* α-cristobalite SiO2(101) with 4.9 single silanols per nm², band of the antisymmetric deformation of SiH3 bonded to O (2 modes per cell) at the reacting site after the step O-H* + SiH3(NiPr2) → O-SiH3* + HNiPr2, 1.6 nm² cell: r2SCAN+rVV10 (remark: not checked against measurements; the product may have lower forms) infrared intensity (per cell, field normal to the surface) 8.6 km/mol